Computed values

Task: estimate the r2SCAN+rVV10 result for AgCuSe2 [C2/m].
Answer: formation energy from the elements -0.14 eV per atom

Q: What does r2SCAN meta-GGA give for Ba1 Li1 N1 [Pnma]?
A: The formation energy from the elements is -0.52 eV per atom.

Task: estimate the r2SCAN meta-GGA result for anti-Ruddlesden-Popper Sr4Sb2O.
Answer: formation energy from the elements -1.82 eV per atom

Q: What does r2SCAN meta-GGA give for Fe8Ga [I4/mmm]?
A: The formation energy from the elements is -0.04 eV per atom.